With DFT-r2SCAN, we obtain for an O atom (bonded to 2 Ga and 1 Zn at 1.80 to 1.91 Å) in a-InGaZnO4 (low density, 5.24 g/cc) (defect-free, quenched sample 2) (remark: such values missed their lab check; a learned potential made the glass) a ¹⁷O quadrupolar coupling constant C_Q of 5.46 MHz and a η (EFG) of 0.43.

With r2SCAN with semicore states, we obtain for an O atom (bonded to 3 Ga at 1.82 to 1.93 Å) in Ga2O3 in the amorphous phase (defect-free, quenched sample 2) (remark: such values missed their lab check; a learned potential made the glass) a ¹⁷O quadrupolar coupling constant C_Q of 6.46 MHz.

With HSE06 on r2SCAN geometries, we obtain for an O atom (bonded to 2 Ga and 1 Zn; 3.68 Å from the defect) at interstitial H (charge +1; as a hydroxyl; nearest metals Zn at 2.6 Å, Ga at 2.7 Å, Zn at 2.8 Å, Zn at 2.8 Å and In at 2.9 Å) in amorphous In-Ga-Zn oxide (In:Ga:Zn = 5:1:6) (remark: such values missed their lab check; a learned potential made the glass) a ¹⁷O quadrupolar coupling constant C_Q of 5.24 MHz.

Calculations on an O atom (bonded to 3 In; 3.24 Å from the defect) at interstitial H (charge +1; as a hydroxyl; nearest metals Ga at 2.6 Å, In at 2.6 Å, In at 2.6 Å, In at 3.0 Å and Zn at 3.2 Å) in a-In–Ga–Zn–O with cation ratio In:Ga:Zn = 3:1:1 with HSE06 on r2SCAN geometries (remark: such values missed their lab check; a learned potential made the glass) yield a ¹⁷O quadrupolar coupling constant C_Q of 5.18 MHz.